an N vacancy with added F near the interface of SiO2 on the polar faces of GaN, 1.3 Å into the GaN from interface 1, the Ga face, (0001), of GaN against SiO2 by HSE06 (remark: one site in one model; the defect moves or rebonds away from this site; includes a wider rearrangement of the stack; not checked against measurements) → binding energy (positive if bound) relative to interstitial F 4.9 Å into the GaN (Fermi level at the CBM of GaN) 2.48 eV